Formula & Symmetry & Case & Functional & Calculated gap between filled and empty levels [eV] \\
\hline
triclinic In$_2$Ga$_5$P$_3$Sb$_4$ & P1 & zinc incorporated on the gallium sublattice ($\mathrm{Zn_{Ga}}$) (site 3 of 5), 1 of 15 replaced & SOGGA & 0.000 \\